Computed values

Q: What does SevenNet-0 (machine-learned potential) give for In3AsS2 (#71) (at the lattice parameters of Sc3AsS2)?
A: The softest optical mode frequency at q = 0 (negative if unstable) is -25.69 1/cm.

Task: estimate the PBEsol result for Y2Fe4Si3Ge (#38) ((001) biaxial strain, ε = -1.2%).
Answer: softest optical mode frequency at q = 0 (negative if unstable) 105.8 1/cm